{"compound": "CaSi2", "space_group": "I41/amd", "system": "(105) surface", "method": "r²SCAN", "work function Φ [eV]": 4.05}
{"compound": "Mg3Rh4As", "space_group": "I4/mmm, #139", "system": "(100) slab", "method": "r²SCAN", "work function Φ [eV]": 4.33}